Simulation summary

| formula | symmetry | method | valence-band spin splitting [meV] | linear spin-splitting coefficient for holes [eV Å] | spin-orbit-induced spin splitting in the conduction band [meV] | CB spin-splitting coefficient α [eV Å] |
|---|---|---|---|---|---|---|
| C4H14N2O10Te2V2 | P21/c, #14 | r2SCAN + spin-orbit coupling | 0.00 | 0.00 | 0.00 | 0.00 |
| Tl2InGaBr6 | R-3, #148 | r2SCAN + spin-orbit coupling | 0.00 | 0.00 | 0.00 | 0.00 |
| C18H16 | P21/c, #14 | r2SCAN + spin-orbit coupling | 0.00 | 0.00 | 0.00 | 0.00 |
| Cs3SiTe3 | C2/m, #12 | r2SCAN + spin-orbit coupling | 0.00 | 0.00 | 0.00 | 0.00 |